Simulation summary

amorphous In-Zn-O with In:Zn = 1:5, O atom (bonded to 2 In and 2 Zn; 3.12 Å from the defect) at an O vacancy holding one H (charge +1; as H on metal; the missing O was bonded to 2 In and 1 Zn; nearest metals Zn at 2.0 Å, In at 2.1 Å, In at 2.5 Å, Zn at 2.8 Å and Zn at 3.2 Å) / r2SCAN (remark: such values missed their lab check; a learned potential made the glass) / nuclear quadrupole coupling constant C_Q of ¹⁷O: -2.42 MHz / quadrupolar asymmetry: 0.89
Mn on free-standing pristine graphene under +2% biaxial strain (tensile), as adsorbed / r2SCAN+rVV10 (remark: the spin state depends on the k-mesh) / Hirshfeld atomic spin moment, Mn: 5.50 Bohr magnetons / total spin moment of the cell: 5.01 Bohr magnetons
vitreous Hf2Si2O5N2, reaction Si-N + H2 → Si-H + H-N of one molecule with one Si-N bond, at one 1.68 Å bond picked as typical, with the attacked Si bonded to 2 O and 2 N, and the leaving N to 2 Si and 1 Hf at angles of 126° and 134° to the bond, at the transition state / r2SCAN+rVV10 (remark: a learned potential made the glass; the attacked bond doesn't fully break; a higher saddle may lie on the way) / imaginary frequency (rest of the glass fixed): 862 cm⁻¹ / Si–N distance for the scissile bond (attacked to departing atom): 1.82 angstrom / r(Si_attacked–H_mol) for the molecule's attacking atom: 1.62 angstrom / internuclear distance r between the attacking and transferred H atoms of the molecule: 1.17 angstrom / internuclear distance r from the migrating H to the leaving-group N: 1.19 angstrom
bare GaAs(110), Cl atom (bonded to Cl) of intact adsorbed Cl2, coverage 0.74 per nm² / PBEsol ΔSCF on r2SCAN+rVV10 geometries (remark: not checked against measurements; at best metastable, as a reacted form is lower; less sure, as electrons probably drifted into a level that the hole pulls down) / Cl 2p3/2 core-level shift (CLS) from Cl bonded to Cl in the free Cl2 molecule: -6.29 eV
Ti(OiPr)4 adsorbed on Ge(100)-(2×1), with one OH and one H on each dimer, and every OH on the same side of the row, coverage 0.39 per nm², intact / r2SCAN+rVV10 (remark: at best metastable, as a reacted form is lower in r2SCAN+rVV10) / Bader charge on the adsorbate (net, positive for electron loss): -0.01 e / vacuum energy level shift on adsorption: -0.14 eV
H at an interstitial site in amorphous In-Ge oxide (In:Ge = 5:1 at. ratio), 155-atom supercell, sample 6 / r2SCAN + transition-state theory (remark: a learned potential made the glass; the activation energy is too high, to judge by measurements on In-Ga-Zn oxides) / log10 of the defect diffusion coefficient in cm²/s for charge state +1 at 100 °C: -16.4 / log10 of the defect diffusion coefficient in cm²/s for charge state +1 at 200 °C: -13.6 / log10 of the defect diffusion coefficient in cm²/s for charge state +1 at 300 °C: -11.8 / log10 of the defect diffusion coefficient in cm²/s for charge state +1 at 400 °C: -10.5
hexagonal molybdenum(IV) telluride, B_Mo / HSE06 (remark: this charge state isn't settled) / d_NN(B–Te) at q = 0: 2.23 angstrom / Δr(B) from the lattice site, q = 0: 0.97 angstrom / d_NN(B–Te) at q = -1: 2.23 angstrom / Δr(B) from the lattice site, q = -1: 0.95 angstrom / d_NN(B–Te) at q = -2: 2.22 angstrom / Δr(B) from the lattice site, q = -2: 0.89 angstrom
reaction Co(tmeda)Cl2* → Co(CH3N(CH2)CH2CH2N(CH3)CH3)Cl2* + H* on Si-terminated CoSi2(111) precovered with 6.1 I per nm², 1.49 nm² cell, tmeda: tetramethylethylenediamine / harmonic transition-state theory on optB88-vdW//rev-vdW-DF2 (remark: the same calculation in rev-vdW-DF2 missed its lab check on clean surfaces' barriers; an adsorbed state may be short-lived; the layer rearranges into a higher form than its reference, and a lower one may exist; the search may have missed a lower arrangement of the layer; the barrier may be too low, as DFT didn't follow the whole path; may be too fast, as any rise to the separated fragments isn't counted) / log10 k_f(200 °C) in s⁻¹: 0.3 / log10 k_f(300 °C) in s⁻¹: 2.5 / log10 k_f(400 °C) in s⁻¹: 4.1
reaction Al(CH3)(Cp)* → Al(Cp)* + CH3* on Al-terminated Ni2Al3(10-11) / RPBE//rev-vdW-DF2 (remark: the barrier may be too low, as DFT didn't follow the whole path) / barrier height from the adsorbed reactant to the transition state: 0.07 eV
gaseous ZrF4(AsH3), name: (arsine)tetrafluorozirconium / ωB97M-V//ωB97X-D3(BJ) / Zr 4d character of the excess-electron orbital in the fragmented anion: 59 % / Zr 5s character of the excess-electron orbital in the fragmented anion: 32 % / F 2p character of the excess-electron orbital in the fragmented anion: 6 % / r_rms of the excess-electron orbital (fragmented anion): 1.8 angstrom
clean W(110), C atom (bonded to 2 H and 2 C, and to W of the surface) of intact adsorbed tricarbonyl(1,3-cyclohexadiene)ruthenium, adsorbed at a surface density of 0.88 × 10¹⁴ per cm² / RPBE ΔSCF on r2SCAN+rVV10 geometries (remark: not checked against measurements; partly dissociated, with a bond stretched by over 18%) / core-level C 1s binding-energy shift (relative to C bonded to 2 H and 2 C in gaseous Ru(chd)(CO)3, after adding the adsorbate-free surface's work function): -0.77 eV
amorphous GeS2, reaction Ge-S + HCl → Ge-Cl + H-S of one molecule with one Ge-S bond, lowest found in a search over such bonds / r2SCAN+rVV10 (remark: this method missed its lab check on reaction energies; a learned potential made the glass; includes a settling of the glass itself) / Δ_rE relative to the infinitely separated molecule and glass, negative if exoergic: -1.24 eV